| formula | symmetry | system | functional | result |
|---|---|---|---|---|
| hexagonal ordered Si$_{0.5}$Sn$_{0.5}$ | #187 | +1.6% biaxial strain in the (0001) plane | DFT (r2SCAN) | strain energy E$_s$ 6.587 meV per atom; average in-plane normal stress (+ tensile, − compressive) 2.371 GPa |
| trigonal ordered Cd$_{0.5}$Hg$_{0.25}$Zn$_{0.25}$Te | #156 | +2.25% shear strain between [0001] and [11-20] | PET-OMAD-S (machine-learned potential) | strain energy E$_s$ 0.635 meV per atom; shear stress τ 0.282 GPa |